O atom in an interstitial site of the asymmetric 86° (8 -9 1 5)/(4 -3 -1 -15) GB in hcp Ru, ML-potential energy ranking 89 of 143 (1 = lowest energy), solute loading 0.97 atoms per nm² by r²SCAN (remark: not checked against measurements; may depend on the cell's size) -> solute energy relative to that at its most favourable site in bulk Ru (negative values indicate a segregation tendency) -0.84 eV